| crystal | case | method | remark | segregation energy from the ninth atomic layer to the sixth atomic layer (negative if favourable) [eV] |
|---|---|---|---|---|
| strained Si(001)-2x1:H (−1.5% in-plane, negative for compression) | neutral Pb atom on Si's site, in-plane supercell area 2.29 nm² | RPBE//r2SCAN+rVV10 | r2SCAN+rVV10 missed its lab check | -0.02 |
| clean Si(001)-2×1 at an in-plane strain of +1.5% | neutral Bi atom on Si's site, in-plane supercell area 2.44 nm² | RPBE//r2SCAN+rVV10 | r2SCAN+rVV10 missed its lab check; the reference's carrier lies at the surface, so it depends on that one's depth | -0.13 |
| clean Si(001)-2×1, strained by −1.5% in its plane | neutral As atom on Si's site, A_cell = 2.29 nm² | HSE06-D3(BJ)//r2SCAN+rVV10 | r2SCAN+rVV10 missed its lab check; a carrier lies partly on the slab's underside; its electronic state is in doubt; may include the trapping of the dopant's carrier | -0.13 |